Computed values

SrGa2O4 (space group I-42d) by DFT-r2SCAN → electrons per atom (filled shells, Ga 4s) 0.5, band centre from the valence band top (filled shells, Ga 4s) -5.06 eV, electrons per atom (filled shells, Ga 4p) 0.8, band centre from the valence band top (filled shells, Ga 4p) -2.73 eV, electrons per atom (filled shells, O 2p) 5.0, band centre from the valence band top (filled shells, O 2p) -1.62 eV
Pd₃Sn₂S₂ (space group I2₁3, #199) by DFT-r2SCAN → electrons per atom (filled shells, Pd 4d) 9.1, band centre from the Fermi level (filled shells, Pd 4d) -3.47 eV, electrons per atom (filled shells, Sn 5s) 1.7, band centre from the Fermi level (filled shells, Sn 5s) -6.91 eV, electrons per atom (filled shells, Sn 5p) 2.1, band centre from the Fermi level (filled shells, Sn 5p) -3.43 eV
CrRhSnO6 (space group P42nm) by r2SCAN+U → electrons per atom (filled shells, Sn 5p) 0.8, band centre from the Fermi level (filled shells, Sn 5p) -5.12 eV, electrons per atom (filled shells, O 2p) 4.9, band centre from the Fermi level (filled shells, O 2p) -3.74 eV
La3Fe2Ge7 (space group Cmmm) by DFT-r2SCAN → electrons per atom (filled shells, La 5d) 2.3, band centre from the Fermi level (filled shells, La 5d) -2.90 eV, electrons per atom (filled shells, La 4f) 0.2, band centre from the Fermi level (filled shells, La 4f) -1.66 eV, electrons per atom (filled shells, Fe 3d) 6.8, band centre from the Fermi level (filled shells, Fe 3d) -2.55 eV
Sr₃Mg₂Ag₇ (space group R-3m, #166) by DFT-r2SCAN → electrons per atom (filled shells, Ag 4d) 9.9, band centre from the Fermi level (filled shells, Ag 4d) -4.96 eV
Cr4AuGaC2 (space group P-6m2) by DFT-r2SCAN → electrons per atom (filled shells, Ga 4p) 2.2, band centre from the Fermi level (filled shells, Ga 4p) -3.36 eV, electrons per atom (filled shells, C 2p) 3.3, band centre from the Fermi level (filled shells, C 2p) -4.52 eV
La₂In₃Ge₃ (space group Pmmm, #47) by DFT-r2SCAN → electrons per atom (filled shells, In 5p) 1.7, band centre from the Fermi level (filled shells, In 5p) -3.03 eV, electrons per atom (filled shells, Ge 4s) 1.5, band centre from the Fermi level (filled shells, Ge 4s) -7.91 eV, electrons per atom (filled shells, Ge 4p) 2.5, band centre from the Fermi level (filled shells, Ge 4p) -2.37 eV
CaIn₂Se₄ (space group Cccm, #66) by r2SCAN+rVV10 → electrons per atom (filled shells, In 5s) 1.0, band centre from the valence band top (filled shells, In 5s) -5.61 eV, electrons per atom (filled shells, In 5p) 1.6, electrons per atom (filled shells, Se 4p) 4.7, band centre from the valence band top (filled shells, Se 4p) -1.90 eV
La₂P₄O₁₃ (space group C222₁, #20) by DFT-r2SCAN → electrons per atom (filled shells, O 2p) 4.9, band centre from the valence band top (filled shells, O 2p) -2.51 eV
PtInTeO₆ (space group P4₂nm, #102) by DFT-r2SCAN → electrons per atom (filled shells, Pt 5d) 7.6, band centre from the Fermi level (filled shells, Pt 5d) -4.63 eV, electrons per atom (filled shells, In 5s) 0.5, band centre from the Fermi level (filled shells, In 5s) -7.22 eV, electrons per atom (filled shells, In 5p) 0.7, band centre from the Fermi level (filled shells, In 5p) -5.74 eV
La₈P₃Te₃S (space group R-3m, #166) by r2SCAN+rVV10 → electrons per atom (filled shells, La 5d) 2.1, electrons per atom (filled shells, La 4f) 0.2, band centre from the Fermi level (filled shells, La 4f) -2.26 eV, electrons per atom (filled shells, P 3p) 3.7, band centre from the Fermi level (filled shells, P 3p) -2.66 eV, electrons per atom (filled shells, Te 5s) 1.6
Ag3TeSe2 (space group C2/m) by r2SCAN+rVV10 → electrons per atom (filled shells, Ag 4d) 9.8, band centre from the Fermi level (filled shells, Ag 4d) -4.19 eV, electrons per atom (filled shells, Te 5s) 1.9, band centre from the Fermi level (filled shells, Te 5s) -11.50 eV, electrons per atom (filled shells, Te 5p) 4.3, band centre from the Fermi level (filled shells, Te 5p) -3.20 eV